{"compound": "RuSb", "space_group": "Pnma, no. 62", "method": "r²SCAN", "mean Ru on-site force constant [N/m]": 158, "mean Sb on-site force constant [N/m]": 177}
{"compound": "Sc₂Se₂O₁₀Te", "space_group": "P2₁/c, no. 14", "method": "r²SCAN", "mean Sc on-site force constant [N/m]": 232, "mean Te on-site force constant [N/m]": 516, "mean Se on-site force constant [N/m]": 749, "mean O on-site force constant [N/m]": 249}
{"compound": "Ba2MgP2", "space_group": "Ibam", "method": "r2SCAN+rVV10", "mean Ba on-site force constant [N/m]": 60, "mean Mg on-site force constant [N/m]": 100, "mean P on-site force constant [N/m]": 83}
{"compound": "In₅RhLa", "space_group": "P4/mmm, no. 123", "method": "r²SCAN", "mean La on-site force constant [N/m]": 126, "mean Rh on-site force constant [N/m]": 122, "mean In on-site force constant [N/m]": 81}
{"compound": "BiSiTe₃", "space_group": "P3̄1m, no. 162", "method": "r2SCAN+rVV10", "mean Bi on-site force constant [N/m]": 76, "mean Si on-site force constant [N/m]": 198, "mean Te on-site force constant [N/m]": 89}
{"compound": "SrGeSeO₆", "space_group": "P312, no. 149", "method": "r²SCAN", "mean Sr on-site force constant [N/m]": 109, "mean Ge on-site force constant [N/m]": 463, "mean Se on-site force constant [N/m]": 694, "mean O on-site force constant [N/m]": 265}
{"compound": "CuYSeS", "space_group": "P3m1, no. 156", "method": "r²SCAN", "mean Y on-site force constant [N/m]": 125, "mean Cu on-site force constant [N/m]": 54, "mean Se on-site force constant [N/m]": 121, "mean S on-site force constant [N/m]": 123}
{"compound": "laurionite-type barium hydroxychloride", "method": "r²SCAN", "mean Ba on-site force constant [N/m]": 86, "mean O on-site force constant [N/m]": 312, "mean H on-site force constant [N/m]": 274, "mean Cl on-site force constant [N/m]": 44}